First-principles data

According to PBE0-D3(BJ), the gas-phase reaction NbCl4(OtBu) → NbCl4 + OtBu has a r(Nb-O), leaving ligand, reactant geometry of 1.782 Å, a Wiberg-Mayer bond order to the leaving group (total) of 1.29, a relaxed force constant (1/compliance constant) of the scissile bond of 514 N/m, a sum of Bader atomic charges over the leaving ligand in the reactant of -0.36 e and an electronic dissociation energy with fragments kept at their geometries in the reactant of 473 kJ mol⁻¹.
According to PBE0-D3(BJ), the gas-phase reaction NbCl5(OH2) → NbCl5 + H2O has a r(Nb-O), leaving ligand, reactant geometry of 2.328 Å, a Wiberg-Mayer bond order to the leaving group (total) of 0.26, a relaxed force constant (1/compliance constant) of the scissile bond of 69 N/m, a sum of Bader atomic charges over the leaving ligand in the reactant of 0.06 e and an electronic dissociation energy with fragments kept at their geometries in the reactant of 93 kJ mol⁻¹.